With RPBE, we obtain for S diffusion along the coincidence interface of Cu(111) with C-terminated 3C-SiC(-1-1-1) (13:9 heterointerface supercell, azimuthal angle 13.9°, misfit strain of -1.4% and -1.4% accommodated in SiC) (remark: the same calculation in r2SCAN missed its lab check; an idealized interface) an energy of substitutional S above the most favourable S configuration there of 0.00 eV and an energy of the S_Cu–v_Cu pair above the most favourable S configuration there of 0.37 eV.

With DFT-PBEsol, we obtain for S hopping along the Rh/TiN coincidence interface (Rh(111) ∥ TiN(111), N-terminated) (16:13 heterointerface supercell, azimuthal angle 13.9°, misfit strain of -0.4% and -0.4% accommodated in TiN) (remark: the same calculation in r2SCAN missed its lab check; an idealized interface) an energy of substitutional S above the most favourable S configuration there of 0.00 eV and an energy of the S_Rh–v_Rh pair above the most favourable S configuration there of 0.53 eV.